orthorhombic NaTaO3 (Pnma), (001) surface / DFT-r2SCAN / surface energy per unit area 1.16 J/m2
Rb$_2$GaAlSn$_4$ (I-42d), (101)-oriented surface / DFT-r2SCAN (remark: perhaps lowered by a distortion) / surface energy per unit area 0.40 J/m2
CaTa3ON5 (Ama2), (100) surface / DFT-r2SCAN (remark: may be polar) / surface energy per unit area 1.42 J/m2
Hg$_2$Ge$_2$AsP$_3$ (C2), (10-1)-oriented surface / DFT-r2SCAN / surface energy per unit area 0.59 J/m2
Th$_2$SnGeTe$_2$ (P4/nmm), (001)-oriented surface / DFT-r2SCAN / surface energy per unit area 0.30 J/m2
IrPS (P2$_1$3), (201)-oriented surface / r2SCAN+rVV10 / surface energy per unit area 2.33 J/m2
(NO)(BF$_4$) (nitrosonium tetrafluoroborate) (P2$_1$2$_1$2$_1$), (211)-oriented surface / r2SCAN+rVV10 / surface energy per unit area 0.26 J/m2
ZnGa$_2$O$_4$ (zinc gallate) (P4$_1$22), (210)-oriented surface / DFT-r2SCAN / surface energy per unit area 1.40 J/m2
Cs$_3$(P$_2$O$_2$F$_{10}$)(PF$_6$) (P-1), (100)-oriented surface / r2SCAN+rVV10 / surface energy per unit area 0.20 J/m2
Si(SeO$_3$)$_2$ (P4$_2$/m), (110)-oriented surface / r2SCAN+rVV10 (remark: perhaps lowered by a distortion) / surface energy per unit area 0.10 J/m2
Pt5AlTe2 (I4/mmm), (001) surface / r2SCAN+D4 / surface energy per unit area 0.22 J/m2
MgPtO$_3$ (R3c), (0001)-oriented surface / DFT-r2SCAN (remark: may be polar) / surface energy per unit area 2.07 J/m2
TlCu3In6SiTe13 (P1), (110) surface / r2SCAN+rVV10 (remark: may be polar) / surface energy per unit area 0.40 J/m2
AgVP$_2$Se$_6$ (P1), (001)-oriented surface / r2SCAN+rVV10 / surface energy per unit area 0.14 J/m2
Lu6RhN4 (I4/mmm), (114) surface / DFT-r2SCAN / surface energy per unit area 1.44 J/m2
Ti3B4C (R-3m), (01-18) surface / DFT-r2SCAN / surface energy per unit area 2.80 J/m2